Simulation summary

Ca2Ge7O16 in P-4b2, interstitial H by DD-RSH-CAM → trap level E_t − E_v (+1/-1) 5.82 eV, trap depth E_c − E_t (+1/-1) 1.52 eV
MgCd4Te5 in #119, vacant Cd site, site 4e at 0 0 0.2 by r2SCAN+rVV10 with HSE06 band edges (remark: further charges may be stable) → no-phonon line energy for electron trapping by the defect in charge state -1 1.16 eV, structural relaxation energy after a defect of charge -1 captures an electron 0.34 eV, mean phonon energy of the q → q − 1 electron-capture transition with q = -1 10 meV, lower-bound Huang-Rhys factor for capture of an electron by the defect with charge -1 32.7, classical energy barrier to non-radiative electron capture by the defect in charge state -1 0.48 eV, peak photon energy emitted if electron capture by the -1 charge state is radiative 0.81 eV
ZrFeSi0.5P0.5 in Pnma, random alloy by DFT-r2SCAN → heat of formation -0.87 eV per atom
breyite (CaSiO3) in P-1, (100) surface, ending in O (out of CaO) over O, Ca (out of CaO) and SiO, from the bulk band edges by DFT-HSE06 → electron affinity χ 1.99 eV
Ca3Co2O6 in C2/c, (001) surface, ending in O over CaCo, from the bulk band edges by r2SCAN+U → valence band maximum below the vacuum level 4.89 eV
Sc3P2 in #62, (001) slab, terminated by Sc over Sc and P by DFT-r2SCAN → work function 3.53 eV
CsHgGeSe3 in C2/m by r2SCAN+rVV10 → V/N 32.0 Å^3/atom
NbRuP in #62, (001) slab, terminated by Ru over P by DFT-r2SCAN → work function 4.11 eV
Cd2B2O5 in P-1, B vacancy, site 2i at 0.32 0.87 0.18, in the growth that favours it most by r2SCAN with HSE06 band edges → formation energy at the VBM for charge state +2 1.36 eV, formation energy at the VBM for charge state +1 2.15 eV, formation energy at the VBM for charge state 0 3.40 eV, formation energy at the VBM for charge state -1 5.71 eV, formation energy at the VBM for charge state -2 8.92 eV, formation energy at the VBM for charge state -3 12.43 eV
ZnBeSe2 in #115, (100) slab, terminated by ZnSe over BeSe, from the bulk band edges by DFT-r2SCAN → electron affinity χ 2.83 eV
Pt5InSi in #123, (001) slab, terminated by PtIn over 2 Pt by DFT-r2SCAN → work function 4.69 eV
half-Heusler TiIrSb, (111) slab, terminated by Sb over Ir, from the bulk band edges by DFT-r2SCAN → valence band maximum below the vacuum level 4.89 eV